AlB2Sb3 (P3m1, no. 156) by DFT-PBEsol → formation energy from the elements 0.4 eV/atom
Al2NbNi (I-4m2, no. 119) by DFT (LDA) → mean density of states in a window of roughly ±0.2 eV centred on E_F 0.834 states/eV per atom
ordered Zr0.5Ti0.5Se2, ultrathin sheet, biaxial strain ε_∥ = -0.5% by DFT-PBEsol → work function Φ 5.4 eV
TaNbC2 (P-6m2) by WC → mean density of states in a window of roughly ±0.4 eV centred on E_F 0.438 states/eV per atom
Co3Ge2S2 (R-3m, no. 166), ε = +2.4% along [0001], all other strain components zero by DFT-PBEsol → mean density of states in a window of roughly ±0.2 eV centred on E_F 0.689 states/eV per atom, strain energy E_s 5.794 meV per atom, longitudinal stress in uniaxial tension (+) or compression (−) 5.499 GPa
In2GaAlO6 (R3), at 8 GPa by RPBE → computed minimum direct band gap 2.757 eV
CKO2 (Pbam, no. 55) by DFT-PBE → longest O bond length in the first coordination shell 1.269 Å
AlLuO6Sc2 (R3, no. 146) by DFT-HSE06 → computed band-gap energy 6.3 eV
LaO6Sc2Y (P-3m1, no. 164) by DFT-r2SCAN → m_e* 0.95 m_e
ordered NbSe0.5S0.5 (P-6m2, no. 187) by DFT-PBEsol (remark: without LO-TO splitting) → highest optical phonon frequency at Γ 347 cm-1
N2NiSn (P3m1, no. 156) by BLYP → cell volume per atom 14 Å3/atom
Co2Ge (P63/mmc, no. 194), pressurized to 16 GPa by PW91 → mean density of states in a window of roughly ±0.2 eV centred on E_F 0.921 states/eV per atom
In3LiNi6Sb3 (P-6m2, no. 187) by DFT-PBEsol → crystal density 8.596 g cm⁻³, ⟨d_NN⟩ 2.614 Å, a-axis length 5.344 Å, c 8.348 Å, average nearest-neighbor distance at the 10-coordinate Ni site 2.655 Å
LiSbTe2 (R-3m, no. 166), -1% equibiaxial strain in (0001) by DFT-PBE → cell volume per atom 28 Å3/atom
E-phase NiSiTi, ε = +3% along [010], all other strain components zero by DFT-PBE → mean density of states in a window of roughly ±0.4 eV centred on E_F 0.616 states/eV per atom, strain energy E_s 9.041 meV per atom, longitudinal stress in uniaxial tension (+) or compression (−) 7.485 GPa
RuTi (Pm-3m, no. 221) by DFT (LDA) → crystal density 8.951 g cm⁻³, ⟨d_NN⟩ 2.618 Å, a-axis length 3.023 Å, average nearest-neighbor distance at the 8-coordinate Ti site 2.618 Å [measured: a = 3.067 Å (B2)]